| compound | symmetry | functional | result | measured |
|---|---|---|---|---|
| ordered ZrSe0.75S1.25 | Cm | rVV10 | G_VRH 23.13 GPa; E_Hill 57.37 GPa; ν_VRH 0.240; mh* (harmonic average over directions) 0.585 m_0 | - |
| InNiSb | F-43m | HSE06 | volume 19.9 Å³/atom | - |
| ZrTi2Ru | P4mm | r²SCAN | formation energy -0.33 eV atom⁻¹ | - |
| GdSnN | P4/nmm | HSEsol | lowest Γ-point phonon frequency excluding acoustic modes (imaginary reported as negative) 22.69 cm⁻¹ | - |
| CaMgPt2O6 | R3 | PBEsol | Debye characteristic temperature from elastic data 431.6 K | - |
| MgScCu | I4mm | PBEsol | bulk modulus 63 GPa | - |
| Hf4Nb4Ni3Pd | I4mm | SevenNet-0 (machine-learned potential) | volume 17.2 Å³/atom | - |
| SrO2 | Cmcm | BEEF-vdW | formation energy -1.99 eV atom⁻¹ | SrO2 (I4/mmm): formation enthalpy = -2.188 eV/atom (298 K) |
| ZrHf2CuN | P4/mmm | mBEEF | formation energy -0.76 eV atom⁻¹ | - |
| As4Te5 | P21/m | r²SCAN+D3(BJ) | lowest Γ-point phonon frequency excluding acoustic modes (imaginary reported as negative) 12.78 cm⁻¹ | - |
| ordered Ta0.25Nb0.75AsP | P1 | PET-MAD-S 1.6 (machine-learned potential) | volume 17.2 Å³/atom | - |
| half-Heusler NbRuSb | - | r²SCAN | calculated band gap 0.56 eV | - |